Task: estimate the PET-OMat-S (machine-learned potential) result for P substituting for Se in Zn4S3Se in Amm2 (1 in 4).
Answer: substitution energy E_sub 1.63 eV

Q: What does PBE+D3(BJ) give for AuBiAsBr in R3m?
A: The theoretical E_gap is 0.00 eV.

Q: What does r²SCAN give for In₃PAsSb (010) in #8 (8.7 Å film)?
A: The avg. NN distance r_NN is 2.602 Å, the vertical distance between the film's topmost and bottommost nuclei is 7.501 Å and the shortest interatomic distance d_min is 2.521 Å.

Q: What does PET-OMat-S (machine-learned potential) give for Sn(Pb) in rock-salt PbSe in #225 (1 in 16)?
A: The substitution energy E_sub is 0.28 eV.